Simulation summary

Compound  Symmetry  Case  Theory  Remark  Result
tetragonal CoRhAl2 intermetallic  No. 123  -  optB88-vdW  -  density of states within about 0.2 eV of the Fermi level 0.376 states/eV per atom; mean Fermi velocity 3.516 10⁵ m/s; spin polarisation near the Fermi level 18.41 %; largest spin moment on one atom 0.203 μB
tetragonal RhCo2Pt3 intermetallic  No. 123  (101) face, 10.6-Å-thick slab  GGA-PBE  -  density of states within about 0.2 eV of the Fermi level 1.397 states/eV per atom; spin polarisation near the Fermi level -30.16 %; largest spin moment on one atom 2.057 μB
MnP-type MoAs  Pnma  -  r²SCAN  -  density of states within about 0.2 eV of the Fermi level 0.549 states/eV per atom
rhombohedral Li2Ag intermetallic  No. 160  -  GGA-PBEsol  -  density of states within about 0.2 eV of the Fermi level 0.367 states/eV per atom; mean Fermi velocity 8.740 10⁵ m/s
(311) cubic nickel disilicide surface  No. 225  8.1-Å-thick slab  vdW-DF2  -  density of states within about 0.2 eV of the Fermi level 0.265 states/eV per atom
orthorhombic TaRuO4 (tantalum ruthenium oxide)  No. 65  (100) face, 6.4-Å-thick slab  LDA  -  density of states within about 0.2 eV of the Fermi level 0.798 states/eV per atom
(001) ullmannite-type PdSbS surface  No. 198  9.4-Å-thick slab  r²SCAN  -  density of states within about 0.2 eV of the Fermi level 0.426 states/eV per atom
hexagonal LiC6 (lithium carbide)  No. 191  -  r²SCAN  -  density of states within about 0.2 eV of the Fermi level 0.149 states/eV per atom
rock-salt NbC  Fm-3m  -  GGA-PBE  -  density of states within about 0.2 eV of the Fermi level 0.362 states/eV per atom; mean Fermi velocity 8.097 10⁵ m/s
tetragonal MgSc2Ga2 intermetallic  No. 127  (100) face, 3.6-Å-thick slab  r²SCAN  doubtful  density of states within about 0.2 eV of the Fermi level 1.088 states/eV per atom
Co2Cu  P2/m  (001) surface, 18.2 Å film  r²SCAN  -  density of states within about 0.2 eV of the Fermi level 0.656 states/eV per atom; spin polarisation near the Fermi level -56.68 %; largest spin moment on one atom 1.964 μB
(001) FeB-type manganese monoboride surface  No. 62  8.2-Å-thick slab  GGA-PBE  -  density of states within about 0.2 eV of the Fermi level 0.655 states/eV per atom; spin polarisation near the Fermi level 29.99 %; largest spin moment on one atom 2.405 μB